First-principles data

With r2SCAN, we obtain for Sc6Cu5Zn (space group #65) an interband part of Im ε(ω) at a photon energy of 3 eV of 8.8 and an interband part of Im ε(ω) at a photon energy of 5 eV of 9.1. Calculations on alluaudite-type NaCdIn2(PO4)3 with r2SCAN yield a stiffness matrix element C46 of 2.9 GPa. With r2SCAN, we obtain for Sr3CaRh (space group #12) a V/N of 40.1 A^3/atom. With r2SCAN, we obtain for Zr7Zn (space group P4/mmm) a modulus of rigidity of 36.6 GPa, a Young's modulus E of 96.8 GPa, a Poisson ratio (ν) of 0.32, a crystallographic density Dx of 6.65 g/cm³, a hydrostatic bulk modulus of 91.4 GPa and a universal anisotropy factor AU of 1.1.